First-principles data

| compound | method | specific resistance [fΩ m²] |
|---|---|---|
| Co Σ11(113) GB with B and H co-segregated to interstitial sites 1 and 3 respectively | LDA (SIESTA, relaxed, single-ζ) | 0.5849 |
| Σ27(115) grain boundary in Cu with substitutional S at the loose site | LDA (SIESTA, unrelaxed, minimal basis) | 0.6361 |
| Σ5(210) grain boundary in copper with oxygen segregated to interstitial site 1 | r2SCAN (CP2K, on a learned potential's structure) | 1.240 |
| Rh Σ9(221) GB with Cl and Si interstitials at sites 1 and 2, respectively | LDA (CP2K, on a learned potential's structure) | 0.7907 |
| C-doped Ru (101̄3) GB (interstitial site 1) | LDA (CP2K, unrelaxed, minimal basis) | 0.2734 |
| a (11-23) grain boundary in Ru | r2SCAN (our DFT code, on a learned potential's structure, lead ang: 30) | 0.6168 |
| a (10-15) grain boundary in Ru with S in hole 2 | LDA (SIESTA, on a learned potential's structure, basis: double-ζ polarised, mesh ang: 32, reach ang: 12, transmission mesh ang: 150) | 0.7776 |
| a Σ3(111) grain boundary in Rh with Si in hole 1 | r2SCAN (our DFT code, on a learned potential's structure) | 1.214 |
| Σ17(410) molybdenum grain boundary with oxygen segregated to interstitial site 1 | LDA (CP2K, unrelaxed, minimal basis) | 0.5512 |
| Cu Σ11(113) grain boundary with C at interstitial site 1 and C substituted at the loose site in a 3-fold supercell | r2SCAN (CP2K, on a learned potential's structure) | 0.6207 |
| a Σ13(134) grain boundary in Rh with F in hole 2 | r2SCAN (CP2K, on a learned potential's structure) | 0.4361 |
| 2-fold supercell of the Σ3(112) tungsten grain boundary with boron in interstice 1 and silicon replacing the host atom at the tight site | LDA (SIESTA, unrelaxed, basis: double-ζ polarised) | 1.417 |
| 2-fold supercell of a Σ3(112) molybdenum boundary with S inserted in cavity 1 and S substituted for Mo at the roomy site | LDA (SIESTA, on a learned potential's structure, single-ζ) | 1.098 |
| Σ = 19 (331) grain boundary in Ir with S inserted into cavity 1 | LDA (SIESTA, on a learned potential's structure, single-ζ) | 0.8667 |
| a Σ9(221) grain boundary in Ir with Si in hole 1 | LDA (SIESTA, on a learned potential's structure, basis: double-ζ polarised, mesh ang: 28, transmission mesh ang: 130) | 0.6581 |
| Co Σ11(113) GB with P substituted at its most open site | LDA (SIESTA, relaxed, single-ζ) | 0.6379 |
| Σ7(123) grain boundary in Rh with H at interstitial site 1, S at interstitial site 3, substitutional H at the loose site and substitutional P at the tight site | r2SCAN (CP2K, on a learned potential's structure) | 0.8314 |
| a (20-21) grain boundary in Ru with O in hole 1 and O in hole 3 | LDA (SIESTA, unrelaxed, minimal basis) | 0.4173 |
| Σ5(210) boundary in iridium modeled in a 2-fold cell with P occupying interstice 1 and B occupying interstice 2 | r2SCAN (CP2K, on a learned potential's structure) | 0.6733 |
| Σ5(310) grain boundary in tungsten with boron segregated to interstitial site 1 | LDA (SIESTA, unrelaxed, basis: double-ζ polarised, reach ang: 12, transmission mesh ang: 130) | 1.435 |
| Σ9(221) interface in a bicrystal of rhodium | LDA (SIESTA, unrelaxed, basis: double-ζ polarised, mesh ang: 28, transmission mesh ang: 130) | 0.4 |
| coincidence site lattice boundary in iridium (Σ27, (115) boundary plane) | LDA (SIESTA, unrelaxed, basis: double-ζ polarised) | 0.5779 |
| Σ = 19 (331) boundary in copper modeled in a cell 2 times the base size with carbon occupying interstice 1 and sulfur substituting for the small-volume boundary atom | LDA (CP2K, unrelaxed, minimal basis) | 0.7665 |
| S-doped W Σ3(112) GB (substitution at the open site) | LDA (SIESTA, on a learned potential's structure, single-ζ) | 1.956 |